Calculated properties

| Crystal | Symmetry | Case | Functional | Remark | Result |
|---|---|---|---|---|---|
| tetragonal WKRb2S4 | I-42m, tetragonal | - | PBEsol | - | theoretical VBM–CBM gap 0.00 eV |
| RuPSe | P21/c | +2.25% biaxial strain in the (001) plane, other dimensions held | MN12-SX | - | theoretical VBM–CBM gap 0.99 eV |
| CdLaLuSiO6 | R3 | - | BEEF-vdW | - | theoretical min. direct gap 3.593 eV |
| Sc6CoPtCu4 | C2/m | - | HSE06 | - | theoretical VBM–CBM gap 0.00 eV |
| Ir2CoNiCu2Al6 | I4mm | - | AM05 | - | DOS near EF (about ±0.4 eV) 0.288 states/eV per atom; E_mix (ref. IrCoCuAl3 and IrNiCuAl3, both P4mm) 0.598 meV per atom |
| triclinic PN2F5 | P1, triclinic | - | vdW-DF2 | without LO-TO splitting | highest-frequency Γ mode without LO–TO splitting 2206 cm⁻¹ |
| monoclinic Rb4H4TeS3 | Cm, monoclinic | - | optB86b-vdW | - | theoretical min. direct gap 1.388 eV |
| HgMn3SeTe3 | P3m1 | - | HSE06 | not the ground state | net spin moment 1.88 Bohr magnetons per atom |
| YGaGe2 | P4/mmm | - | r2SCAN | - | V/N 19.6 Å³ per atom |
| NiAs-type TiSe | - | -1% (11-20) biaxial strain | PBEsol+DMFT | - | largest paramagnetic-state d-shell local moment at long times 0.247 μ_B; largest instantaneous d-electron local moment 1.667 μ_B; quasiparticle mass renormalisation 1.353 |
| InCdGaF6 | P312 | +1.2% biaxial strain in the (0001) plane | PBE0+SOC | - | theoretical min. direct gap 4.617 eV |
| monoclinic Ag2Te2Se | C2/m, monoclinic | - | optB88-vdW | - | V/N 27.7 Å³ per atom |
| cubic GaRh2Mn | Fm-3m, cubic | uniaxial [001] strain of -1.5% | r2SCAN+rVV10 | - | DOS near EF (about ±0.2 eV) 0.575 states/eV per atom; mean Fermi velocity ⟨vF⟩ 3.124 10⁵ m/s; spin polarisation in the vicinity of the Fermi level 65.33 %; maximum spin magnetic moment on a single atom 3.805 μ_B; elastic strain energy 1.859 meV per atom; applied uniaxial stress (σ > 0 for tension) -3.045 GPa |
| orthorhombic CaSr5GeO8 | Immm, orthorhombic | - | r2SCAN | - | static dielectric constant ε0 15.0 |
| trigonal InCuPd4 | P3m1, trigonal | - | MS1 | doubtful: a missing or small moment may come from starting with too little spin, or none | maximum spin magnetic moment on a single atom 0.001 μ_B |
| orthorhombic TiZr2GeO8 | Pmmm, orthorhombic | - | PBEsol | - | V/N 11.4 Å³ per atom |
| tetragonal LaBaS2F | P4/nmm, tetragonal | -1% (100) biaxial strain | PET-OMat-S (machine-learned potential) | - | V/N 26.2 Å³ per atom |
| Ca2PdNiZn | Imm2 | - | PBEsol | without LO-TO splitting | highest-frequency Γ mode without LO–TO splitting 220 cm⁻¹ |
| monoclinic GaY5N6 | P2/m, monoclinic | - | PBEsol | - | harmonic mean of the directional hole effective masses 0.348 mₑ; arithmetic mean of the Voigt and Reuss shear moduli 92.53 GPa; Young's modulus (Voigt–Reuss–Hill average) 234.3 GPa; νH 0.266; longitudinal wave velocity of the polycrystalline aggregate 6.918 km/s |
| orthorhombic RhSn2Cu9 | Immm, orthorhombic | - | SG4 | - | DOS near EF (about ±0.4 eV) 0.436 states/eV per atom; E_mix (ref. Cu3Sn and Cu3Rh, both I4/mmm) -12.80 meV per atom |
| LiLa2AuO2Se2 | P-4m2 | +2.4% biaxial strain in the (001) plane | LDA | - | V/N 18.4 Å³ per atom |
| trigonal Al2PAs | P3m1, trigonal | uniaxial [0001] strain of +1.5% | mBJ | - | theoretical min. direct gap 2.749 eV |
| trigonal Al3CuY2 | P3m1, trigonal | - | rev-vdW-DF2 | - | V/N 20.6 Å³ per atom |
| Sn2GeSi9 | P3m1 | -1.2% uniaxial strain along [0001] | PBEsol | - | lowest zone-center optical phonon frequency (negative if imaginary) 37.52 cm⁻¹ |